Simulation summary

Calculations on a free-standing (10-10) film of 10 cation layers cut from α (corundum, R-3c) Ga2O3 (indexed on a 5.0 × 5.0 × 13.4 Å cell, with 3 HF taken up on each face per 67 Å² cell) with PBEsol on r²SCAN+rVV10 geometries (remark: not checked against measurements; sensitive to the arrangement of H) yield a magnitude of the difference between its faces' vacuum levels of 0.00 eV. With LDA on r²SCAN+rVV10 geometries, we obtain for a freestanding (110)-oriented film of rocksalt GaN (Fm-3m, 10 cation layers thick) (2×2 lateral supercell (A = 50 Å²), top and bottom surfaces each carrying 3 H2O) (remark: not checked against measurements; the film's outer layers changed phase; sensitive to the arrangement of H) a magnitude of the difference between its faces' vacuum levels of 0.01 eV. Calculations on a free-standing (100) film of 8 cation layers cut from rock salt (Fm-3m) AlN (2×2 cell, with 2 HF taken up on each face per 32 Å² cell) with r²SCAN on r²SCAN+rVV10 geometries (remark: not checked against measurements; it may have no barrier to the lower form; sensitive to the arrangement of H; only metastable) yield a magnitude of the difference between its faces' vacuum levels of 0.00 eV. Calculations on a freestanding Hf0.5Zr0.5O2 membrane with (011) faces and 8 cation layers, derived from the monoclinic P21/c polymorph (alternating planes of hafnium and zirconium, uptake of 3 HCl per 38 Å² cell on each face) with PBEsol on r²SCAN+rVV10 geometries (remark: not checked against measurements; some molecules are loosely bound and turn easily; sensitive to the arrangement of H) yield a magnitude of the difference between its faces' vacuum levels of 0.77 eV. With LDA on r²SCAN+rVV10 geometries, we obtain for an antipolar Pbca HfO2 (211) slab in vacuum (5 cation layers) (hkl in the 10.0 × 5.2 × 5.0 Å cell setting, 3 HF/89 Å² adsorbed on each face) (remark: not checked against measurements; sensitive to the arrangement of H) a magnitude of the difference between its faces' vacuum levels of 0.00 eV. Calculations on c-CeO2(100) (fluorite, Fm-3m, free-standing slab, 6 cation layers) (NH substituted for O on both faces, 1 per face per 29 Å² cell) with r²SCAN on r²SCAN+rVV10 geometries (remark: not checked against measurements; sensitive to the arrangement of H) yield a magnitude of the difference between its faces' vacuum levels of 0.00 eV. With r²SCAN+rVV10, we obtain for a free-standing (11-20) film of 8 cation layers cut from hexagonal (P-3m1) La2O3 (indexed on a 3.9 × 3.9 × 6.1 Å cell, with 2 H2O taken up on each face per 41 Å² cell) (remark: not checked against measurements; sensitive to the arrangement of H) a magnitude of the difference between its faces' vacuum levels of 0.01 eV and a change in ionisation energy from the bare film (from the bulk band edge, mean of both faces) of 0.52 eV.